DFT results

A neutral P atom on C's site in clean diamond(001)-2×1 slab (cell cross-section 1.01 nm² parallel to the surface) was studied in r2SCAN+rVV10 (remark: a carrier lies partly on the slab's underside; its electronic state is in doubt; the reference's carrier lies at the surface, so it depends on that one's depth), where its Bader charge of the P atom (in the fourth atomic layer (under a dimer row)) equals 3.24 e and its Bader charge of the P atom (in the ninth atomic layer) equals 3.22 e.